r2SCAN meta-GGA predicts that Hf4V3C3Cl7F (P3m1) has a share of sunlight that a flat surface absorbs of 72 %, a transmittance of daylight through a film 200 nm thick of 5 %, a plasmonic quality −ε1/ε2 at 555 nm of 0.00 and a reflectance at 555 nm of 16 %.

r2SCAN meta-GGA gives KNa3Li4(O2)4 (P-3m1) a calculated band gap of 2.2 eV.

r2SCAN meta-GGA gives RbCuS4 (rubidium copper sulfide) (C2/c) a formation energy of -0.5 eV per atom.

Boltzmann equation in PET-MAD, on a structure that the potential relaxed and DFT didn't gives Tl3YO6 (Ia-3) (temperature: 300, grain: 50) a mean lattice thermal conductivity in grains of 50 nm at 300 K by the Boltzmann equation in a learned potential of 2.12 W/(m K).

r2SCAN meta-GGA predicts that MgNb2O4 (magnesium niobium oxide) (P63/mmc) has a formation energy of -2.7 eV per atom.

r2SCAN+rVV10 predicts that Ti(SeO3)2 (Pa-3) has a density of 3.87 g/cm³, an energy above competing phases of -45 meV/atom and a cohesive energy of 4.72 eV/atom.

r2SCAN meta-GGA predicts that the Ni-Be compound NiBe5 (F-43m) has a shear modulus of 164 GPa and a Young's modulus of 361 GPa.

Boltzmann equation in r2SCAN+U predicts that Mg3NiO4 (magnesium nickel oxide) (Pm-3m) (temperature: 300, grain: 20) has a mean width of the phonons, as a share of their frequency, at 300 K by the Boltzmann equation in r2SCAN+U of 0.85 % and a share of the lattice thermal conductivity that is tunnelling between modes at 300 K by the Boltzmann equation in r2SCAN+U of 1.60 %.